DFT results

Hf6SnBi2 (P-62c) / r²SCAN (remark: doubtful: a label or description may not fit the structure that was computed) / energy relative to the P-62m order with 50% unlike pairs 34.94 meV/atom
CoAl6Ge2 (P-62m), P-62m order with 42% unlike pairs / HSE (remark: doubtful: it includes the strain energy of another functional's geometry) / energy relative to the P-62m order with 50% unlike pairs 167.3 meV/atom